Calculated properties

hexagonal AlTi₂N (P6₃/mmc, #194), vacancy-mediated migration of Y, replacing aluminum, with an aluminum-site vacancy as its partner / RPBE on r²SCAN geometries (remark: the same calculation in r2SCAN missed its lab check; an upper bound) / activation energy of diffusion at a fixed vacancy concentration: 0.36 eV
theta-Al₂O₃ (C2/m, #12), Si-for-Al substitution neighboring a Si-for-Al substitution (Si_Al–Si_Al), charge -1, spin 1/2, on the Al site with 4 O at a mean 1.77 Å and the Al site with 6 O at a mean 1.93 Å, about Cs symmetry, nucleus: Si with 3 O at 1.62 to 1.66 Å and 1 Si at 2.23 Å, part of the defect, 2.23 Å from the atom with the most spin / r²SCAN on HSE06 geometries (remark: this charge is never the stable one) / net spin within the atom's Voronoi cell: 0.060 electrons
Al(N(CH3)2)2I adsorbed on Al/Cu-terminated η2-CuAl(001) (axes b < c < a) / detailed balance with unit sticking on r²SCAN+rVV10//rev-vdW-DF2 (remark: the same calculation in rev-vdW-DF2 missed its lab check on binding energies) / common logarithm of the desorption rate coefficient k_des in s⁻¹ at 200 °C: -14.9 / common logarithm of the desorption rate coefficient k_des in s⁻¹ at 300 °C: -8.8 / common logarithm of the desorption rate coefficient k_des in s⁻¹ at 400 °C: -4.5
MgO, N-for-O substitution (N_O), charge +4, Cs symmetry, local vibrational mode: the highest of 4 / DFT-r2SCAN (remark: its lab check passed, but had no case like this) / Δω_harm (¹⁴N → ¹⁵N at the defect N): -18.7 cm⁻¹
zinc blende BN, N-vacancy-assisted migration of N-site F, path: the lowest for long-range travel, charge +3 / DFT-r2SCAN (remark: the pair may not be bound; a rival form or path lies close; not checked against measurements) / migration energy E_m at ΔV/V_0 = -1.5% (hydrostatic): 6.137 eV / migration energy E_m at ΔV/V_0 = +1.5% (hydrostatic): 5.888 eV / minimum hopping barrier among orientations at ε_biaxial = -2% in the (001) plane: 5.866 eV / minimum hopping barrier among orientations at ε_biaxial = +2% in the (001) plane: 5.279 eV / diffusion barrier for the most favourable orientation under uniaxial [110] loading, strain -1%: 5.979 eV / diffusion barrier for the most favourable orientation under uniaxial [110] loading, strain +1%: 5.670 eV
an O vacancy with added N near the interface of amorphous SiO2 on monolayer MoS2, 1.8 Å into the amorphous SiO2 from interface 1 / HSE06+D3(BJ) (remark: one site in one model; not checked against measurements) / N binding energy at fixed charge state q = 0 (free-atom reference, positive = bound): 5.45 eV / E_bind (free N atom reference, >0 = bound), E_F at midgap of single-layer MoS₂: 5.50 eV / N binding energy vs. the free atom, positive when bound, E_F at the 1L-MoS₂ CBM: 6.56 eV
β-Si3N4(0001) with 6.0 OH and 6.0 NH per nm², etch step (*N)2(*NH)Si(OH) + H2O(g) + H2O(g) → (*N)2Si(OH)2···*NH2 + H2O(g) (H2O adding across the Si-N back bond (to *NH), with a second H2O as the proton's relay), 1.50 nm² cell / transition-state theory on HSE06-D3(BJ)//r²SCAN+rVV10 with a ωB97M-V cluster correction (remark: r2SCAN+rVV10 missed its lab check on barriers; a higher saddle may lie on the way; the surface is metastable, as it has a lower form) / log₁₀[k(25 °C)/s⁻¹] for reaction from the adsorbed complex: -38.2 / log₁₀[k(250 °C)/s⁻¹] for reaction from the adsorbed complex: -16.9 / log₁₀[k(600 °C)/s⁻¹] for reaction from the adsorbed complex: -5.6
fifth transition state in the aqueous cleavage of the Si-N bond of SiF3-NHSi(CH3)3 (a cluster model of SiCN) by water (helped by H3PO4), 3 further explicit waters, etchant at 1 mol/L, associative path; at this point: Si-N breaks / ωB97M-V/SMD//B3LYP-D4 / WBI(Si–N_leaving): 0.07 / IAO charge on the central Si atom: 2.10 e / IAO charge on the leaving N: -1.00 e
amorphous 2:3:1 indium-gallium-zinc oxide, O atom (neighbours Ga at 1.82 Å (which has 5 O), Ga at 1.86 Å (5 O), In at 2.07 Å (5 O); 3.01 Å from the defect) at an O vacancy (charge 0; the missing O was bonded to 1 In and 2 Ga; nearest metals Ga at 1.6 Å, Ga at 1.6 Å, In at 2.3 Å, Ga at 3.5 Å and Ga at 3.8 Å) / HSE06 ΔSCF on r²SCAN geometries (remark: not checked against measurements; a learned potential made the glass) / core-electron binding energy shift ΔCEBE of O 1s from the O mean in the defect-free film: -0.33 eV
gaseous ZrS2, name: zirconium disulfide / G0W0@ωB97X-D3(BJ)//ωB97X-D3(BJ) (remark: not checked against measurements) / binding energy of occupied level 1, counted from the highest, with levels of like energy grouped: 8.4 eV / binding energy of occupied level 2, counted from the highest, with levels of like energy grouped: 9.3 eV / binding energy of occupied level 3, counted from the highest, with levels of like energy grouped: 9.5 eV / binding energy of occupied level 4, counted from the highest, with levels of like energy grouped: 9.9 eV / binding energy of occupied level 5, counted from the highest, with levels of like energy grouped: 10.2 eV / binding energy of occupied level 6, counted from the highest, with levels of like energy grouped: 18.9 eV
(111) surface of silicon with every outermost atom terminated by a single hydrogen atom, etch step Br2(g) → Br (on a further Si) + Br (on a further Si), with the surface's Si-Si parted, and Si-H formed (the first reaction of Br2 near the Ge-Si back bond of (*Si)GeBr3), 1.15 nm² surface cell / transition-state theory on RPBE//r²SCAN+rVV10 (remark: r2SCAN+rVV10 missed its lab check on barriers; another bond may react more easily) / log₁₀ of the barrier-crossing rate (s⁻¹ per free site) from the gas phase at 25 °C and 1 Torr: -18.4 / log₁₀ of the barrier-crossing rate (s⁻¹ per free site) from the gas phase at 250 °C and 1 Torr: -9.7 / log₁₀ of the barrier-crossing rate (s⁻¹ per free site) from the gas phase at 600 °C and 1 Torr: -5.0
adsorbate-free Cu(111), reaction SiH3(NiPr2) → SiH3* + NiPr2* (dissociative adsorption), 0.88 nm² surface cell / RPBE//r²SCAN+rVV10 (remark: not checked against measurements) / adsorption energy before reaction, E(adsorbed) − E(separated): 1.05 eV / reaction energy relative to the separated reactants: 1.88 eV / reaction energy ΔE, separated reactants → product, at the most favorable site found: 1.67 eV
MgZnO2 (Pmc21) with Ge on 6.25% of the Zn sites (1.3×10²¹ cm⁻³), ordered alloy, periodic array of neutral dopants, at the undoped r2SCAN lattice, site symmetry m, no spin-orbit coupling / HSE06 on r²SCAN geometries (remark: not checked against measurements; another form is close in energy, and other methods may prefer it) / theoretical mean energy of the second-lowest impurity band in the gap above the valence band edge: 1.95 eV / theoretical second-lowest in-gap impurity band bottom above the VBM: 1.80 eV / theoretical E_top of the second-lowest in-gap impurity band − E_VBM: 1.99 eV / filling of the second-lowest impurity band in the gap: 100 % / Ge-projected weight of the second-lowest impurity band within the bandgap: 31 % / localization on the atoms neighbouring Ge of the second-lowest in-gap impurity band: 50 %
the aqueous oxidation of the Si-H bond of Si(OSiH3)(SiH3)2-H (a cluster model of silicon's native oxide) by peracetic acid with HF, 3 further explicit waters, etchant at 1 mol/L, its parts already together, an alternative to the lowest path found, one-step oxidation / ωB97M-V/SMD//B3LYP-D4 (remark: this method missed its lab check; probably too high, as this functional overestimates saddles with a long O-O bond) / Gibbs energy of activation at 25 °C taken as the largest increase from the reactants or any preceding minimum: 151.7 kJ mol⁻¹
cubic ordered Ga₀.₇₅Al₀.₂₅P (P4̄3m, #215), Pd-for-Al substitution (Pd_Al), chemically ordered alloy / r²SCAN with HSE06 band edges (remark: less sure for a partly filled d or f shell) / trap level E_t − E_v (+1/0): 0.53 eV / trap depth E_c − E_t (+1/0): 1.76 eV / trap level E_t − E_v (0/-1): 0.95 eV / trap depth E_c − E_t (0/-1): 1.34 eV / trap level E_t − E_v (-1/-2): 1.67 eV / trap depth E_c − E_t (-1/-2): 0.62 eV
alpha-quartz SiO₂ (P3₂21, #154), interstitial H atom neighboring an Al-for-Si substitution (Hᵢ–Al_Si), overall spin moment 0 μB when the defect charge is 0, 1 μB when it is -1 / DFT-HSE06 (remark: one charge is never the lowest (negative U); one vibration describes it poorly; from an extrapolated curve; such values missed their lab check) / HR factor, q = -1, starting at the q = 0 geometry: 83